Computed values

Task: estimate the DFT (PBEsol) result for a neutral N interstitial in hcp Hf (P63/mmc) (36-atom cell).
Answer: density of states within about 0.4 eV of the Fermi level 0.824 states/eV per atom

Q: What does SevenNet-0 (machine-learned potential) give for In2CuAu3 (No. 99)?
A: The bulk modulus is 96 GPa.

Q: What does PBE+D3(BJ) give for a substitutional P impurity at the Se site (P_Se) in Mo2S2SeTe (No. 156) (sublattice concentration 1/4)?
A: The substitution energy is 0.96 eV.

Task: estimate the DFT (r2SCAN) result for a sheet of SnGeS4 (I41/a) (1 layer).
Answer: ionization potential 6.06 eV